{"formula": "fluorite calcium difluoride", "case": "Na substituting for Ca (NaCa), net spin 1 μB at charge 0 and 0 μB at charge -1", "xc": "HSE06", "remark": "such values missed their lab check", "effective phonon energy at charge 0, 0/-1 configuration coordinate [meV]": 42, "Franck–Condon energy E_FC in final charge state -1, from the ground-state geometry of initial charge state 0 [eV]": 3.41, "Huang–Rhys factor S for relaxation in charge state -1 from the geometry of charge state 0": 93, "effective phonon energy at charge -1, 0/-1 configuration coordinate [meV]": 34, "0 K emission peak width (FWHM) for capture of a CBM electron by the 0 charge state [eV]": 0.97}
{"formula": "hafnon (hafnium(IV) silicate)", "case": "Cu substituting for Hf (CuHf), net spin 4 μB at charge +1 and 3 μB at charge 0", "xc": "r²SCAN", "remark": "the same atoms are lower as another defect; the spin is unsure; one charge would lose its carrier to a band; such values missed their lab check", "effective phonon energy at charge +1, +1/0 configuration coordinate [meV]": 27, "Franck–Condon energy E_FC in final charge state 0, from the ground-state geometry of initial charge state +1 [eV]": 0.36, "Huang–Rhys factor S for relaxation in charge state 0 from the geometry of charge state +1": 4.9, "effective phonon energy at charge 0, +1/0 configuration coordinate [meV]": 34, "0 K emission peak width (FWHM) for capture of a CBM electron by the +1 charge state [eV]": 0.42}